Simulation summary

GaB3P4 (Amm2) was studied in PBEsol, where its enthalpy of formation equals -0.11 eV per atom.

A neutral S vacancy (next to 2 Mo and 1 Ta) in a sheet of TaMo2S6 (tantalum molybdenum sulfide) (periodic cell with 27 atoms) was studied in LDA, where its work function Φ equals 5.82 eV.

LiMnCl3 (lithium manganese chloride) (R-3, rhombohedral) was studied in PBEsol, where its modulus of rigidity (Hill average) equals 15.45 GPa, its E_VRH equals 40.47 GPa, its stiffness matrix element C11 equals 59.07 GPa, its stiffness matrix element C12 equals 26.99 GPa, its stiffness matrix element C13 equals 22.74 GPa and its stiffness matrix element C33 equals 56.05 GPa.

A (100)-oriented surface of Pb3SnSe4 (lead tin selenide) (I4/mmm, tetragonal) (15.2 Å thick film) was studied in HSE06, where its theoretical minimum direct band gap equals 0.695 eV.

Within HSE06, a (0001)-oriented surface of Pd3Cu intermetallic (P6_3/mmc, hexagonal) (4.4 Å thick film) (remark: doubtful: it includes the strain energy of another functional's geometry) is found to have a surface energy per unit area of 1.28 J m-2.

Within HSE06, the (11-20) surface of CsAuF6 (R-3m) (16.1 Å film) is found to have a theoretical band gap E_g of 4.63 eV.

Within r²SCAN-L, a P-on-As substitution in ScPd4As2 (scandium palladium arsenide) (P4_2/mnm, tetragonal) (on 1 of 8 sublattice sites) is found to have a mean density of states in a window of roughly ±0.4 eV centred on E_F of 0.574 states/eV per atom.

A (001)-oriented surface of Co5Ga6 intermetallic (Immm, orthorhombic) (12.0 Å thick film) was studied in HSE06, where its theoretical band gap E_g equals 0.00 eV.

Within r2SCAN, a Zn-on-In substitution in Ga2In4As5Sb (P2, monoclinic) (on 1 of 8 sublattice sites) is found to have a substitution energy E_sub of 0.52 eV.

Within r2SCAN, a (100)-oriented surface of Y4Ga2O (yttrium gallium oxide) (I4/mmm, tetragonal) (4.5 Å thick film) is found to have an electron affinity of 2.60 eV.

Within PBEsol, MnBiO4 (manganese bismuth oxide) (Cmmm, orthorhombic) is found to have a mean density of states in a window of roughly ±0.4 eV centred on E_F of 0.288 states/eV per atom, a spin polarization around the Fermi energy of 6.95 % and a maximum site-projected spin moment of 2.560 Bohr magnetons.

A neutral O vacancy (site 3 of 3) in Ti4CO5 (P-1) (30-atom cell) was studied in GFN1-xTB (tight binding), where its mean density of states in a window of roughly ±0.4 eV centred on E_F equals 1.381 states/eV per atom.